| Crystal | Symmetry | Case | Theory | Surface energy [J/m2] |
|---|---|---|---|---|
| BaSn2Bi intermetallic | No. 166 | (01-12) surface plane | r2SCAN+rVV10 | 0.6 |
| Ta3C2 (tantalum carbide) | No. 186 | (10-11) surface plane | r2SCAN | 2.8 |